Computed values

Q: What does r²SCAN+rVV10 give for Li2GeI4 [R-3m, rhombohedral]?
A: The heat of formation is -0.9 eV atom⁻¹.

Task: estimate the r²SCAN result for Ir2ReMo2B3 [P3m1, trigonal].
Answer: heat of formation -0.1 eV atom⁻¹

Task: estimate the r²SCANh result for PdGe11O24 [C2/c].
Answer: heat of formation -1.7 eV atom⁻¹

Q: What does rev-vdW-DF2 give for NbO5N [P-1, triclinic]?
A: The heat of formation is -1.5 eV atom⁻¹.

Task: estimate the r²SCAN+U result for Mo16Mg8O31N [Cm, monoclinic].
Answer: heat of formation -2.2 eV atom⁻¹

Task: estimate the r²SCAN+rVV10 result for In3Se3S [P-3m1, trigonal].
Answer: heat of formation -0.7 eV atom⁻¹

Task: estimate the r²SCAN result for Nd3Si6N11 [P21/c, monoclinic].
Answer: heat of formation -1.5 eV atom⁻¹

Task: estimate the r²SCAN result for Zn6As3Br2Cl [I212121, orthorhombic].
Answer: heat of formation -0.6 eV atom⁻¹